Calculated properties

V3C in Cmcm, (021) surface | DFT-r2SCAN | surface energy 2.81 J/m²
Mo$_{5}$Ga in P$\bar{3}$m1, trigonal, (10$\bar{1}$2) face | DFT-r2SCAN | surface energy 2.71 J/m²
Zr2Si3 in Pmma, (101) surface | DFT-r2SCAN | surface energy 1.67 J/m²
tantalum heminitride in P$\bar{3}$1m, trigonal, (11$\bar{2}$2) face | DFT-r2SCAN | surface energy 2.98 J/m²
Lu$_{2}$CuAl$_{3}$ in R$\bar{3}$m, rhombohedral, (11$\bar{2}$3) face | DFT-r2SCAN | surface energy 1.48 J/m²
CdAl$_{12}$Sn$_{5}$O$_{24}$ in Pm, monoclinic, (10$\bar{2}$) face | DFT-r2SCAN | surface energy 1.02 J/m²
ZnW6O12 in R-3, (3-2-12) surface | DFT-r2SCAN | surface energy 1.46 J/m²
Sr3Al2P4 in C2/c, (201) surface | DFT-r2SCAN | surface energy 0.72 J/m²
NiRhBi$_{4}$ in P2$_{1}$/c, monoclinic, (001) face, spin-unpolarized | r2SCAN+rVV10 | surface energy 0.79 J/m²
W$_{2}$IrN in P$\bar{6}$m2, hexagonal, (20$\bar{2}$1) face | DFT-r2SCAN | surface energy 3.21 J/m²
Hf5Ge4 in Pnma, (121) surface | DFT-r2SCAN | surface energy 1.79 J/m²
weberite calcium pyroantimonate, (100) face | DFT-r2SCAN | surface energy 1.47 J/m²